w-AlN, carbon–titanium defect pair (CN–TiAl), charge -1, spin 1/2, about Cs symmetry by HSE06 hybrid DFT → net unpaired spin on all aluminum atoms combined 0.07 electrons, net unpaired spin on all carbon atoms combined -0.02 electrons, net unpaired spin on all nitrogen atoms combined 0.10 electrons, net unpaired spin on all titanium atoms combined 0.86 electrons